Computed values

DFT (PBEsol) predicts that trigonal Ce2 O2 S1 (P-3m1) has a lattice constant a of 3.902 Å, a lattice constant c of 6.691 Å, a density of 6.480 g/cm³, a mean distance to the nearest neighbour of 2.454 Å and a shortest distance between two atoms of 2.336 Å. Measurements on it find a = 4.01, c = 6.83 Å (Ce2 O2 S1 type) and a density of 6 g/cm³ (hexagonal, 298 K).

r2SCAN meta-GGA predicts that an orthorhombic B1 Ga1 Mn1(100) slab (Cmmm) (8.4 Å slab) (remark: doubtful: the reference from which the result counts may be unsound) has a surface energy of 1.81 J/m².

r2SCAN meta-GGA predicts that a neutral Sn-on-Ge antisite (site 4 of 5) in SnGe7Se7Te (Pmm2) (32-atom cell, from the pure elements) has a formation energy of -0.21 eV.

rVV10 gives a neutral native Pd interstitial (Pd_{i}) in tetragonal Pd1 Sb2 U1 (P4/nmm) (periodic cell with 32 atoms) a density of states within about 0.4 eV of the Fermi level of 1.404 states/eV per atom, a spin polarisation near the Fermi level of -2.54 %, a net spin moment of the cell of 0.673 μB and a largest spin moment on one atom of 2.146 μB.

SevenNet-0 (machine-learned potential) predicts that a Pb dopant on an Al site (Pb_{Al}) (site 2 of 2) in monoclinic Al2 As5 B2 In1 (Cm) (substituted fraction x = 1/6) has a substitution energy of 2.00 eV.

r2SCAN+rVV10 gives a La dopant on a Zr site (La_{Zr}) in trigonal Mo2 S8 W1 Zr1 (P3m1) (substituted fraction x = 1/4) (remark: doubtful: the cells may differ in a second way, such as a distortion that only some of them made, so their differences needn't come from the stated change) a mean distance from the doped site to its 6 nearest neighbours of 2.769 Å.

HISS gives a cubic Al1 Co1 Fe2(110) slab (F-43m) (4.0 Å slab) (remark: doubtful: the cells may be in different spin or electronic states, so their differences needn't come from the stated change) a net magnetic moment of 1.87 μB per atom.

r2SCAN meta-GGA predicts that monoclinic C2 Fe1 P2 Ru3 Sc2 (Cm) has a density of states within about 0.4 eV of the Fermi level of 0.418 states/eV per atom and an energy of mixing from ScFe2CP and ScRu2CP in the Cmcm structure of 12.66 meV/atom.